DFT results

| Formula | Symmetry | Method | Splitting of the top two valence bands [eV] |
|---|---|---|---|
| BiK2Fr4Sb | P-6m2, hexagonal | r2SCAN+rVV10 | 0.00 |
| Na3SmDy2S6 | C2/m | r2SCAN | 0.00 |
| ZnCa2Sb2 | P21/c, monoclinic | r2SCAN+rVV10 | 0.00 |
| K3Nb2S11 | C2/c | r2SCAN+rVV10 | 0.00 |
| C10H16BrCuN4S2 | C2/c | r2SCAN+rVV10 | 0.00 |
| MgCaBaAs2 | Cmc21, orthorhombic | r2SCAN+rVV10 | 0.23 |
| TbVO2(SeO3)2 | P21/m | r2SCAN | 0.09 |
| C7H4OCl2 | P21 | r2SCAN+rVV10 | 0.00 |
| Al7ScN8 | Cm, monoclinic | r2SCAN | 0.03 |
| V5CdTl4O15Cl | P4, tetragonal | r2SCAN | 0.00 |
| LaN | Pmmn | r2SCAN | 0.00 |
| Ca2Te3O8 | P-1, triclinic | r2SCAN | 0.06 |
| cubic distrontium silicide | - | r2SCAN | 0.00 |
| Y3Na4AsS8 | R-3m, rhombohedral | r2SCAN | 0.44 |
| SrSe2O5 | P-1 | r2SCAN | 0.02 |
| Ba2CeBr8 | C2/m | r2SCAN+rVV10 | 0.04 |
| C6H6ClNO2 | P21/m | r2SCAN+rVV10 | 0.00 |
| C15H12O2 | P21, monoclinic | r2SCAN+rVV10 | 0.00 |
| TlInICl | R3m | r2SCAN+rVV10 | 1.61 |
| Ra2AsBr | R-3m, rhombohedral | r2SCAN+rVV10 | 0.00 |
| BiDyBa2O6 | Fm-3m, cubic | r2SCAN | 0.00 |
| PdBa4O6 | R-3c, rhombohedral | r2SCAN | 0.22 |
| Ho3TbLi4Te8 | R-3m, rhombohedral | r2SCAN+rVV10 | 0.00 |
| ErPrNa2Se4 | P2/m, monoclinic | r2SCAN+rVV10 | 0.00 |